When Nb on Zr's site in monoclinic ZrO2 (space group P21/c) (charge 0, spin 1/2, about C1 symmetry) is calculated with PBEsol on HSE06 geometries, the integrated spin density summed over all Nb sites is 0.66 electrons, the integrated spin density summed over all O sites is 0.22 electrons and the integrated spin density summed over all Zr sites is 0.12 electrons.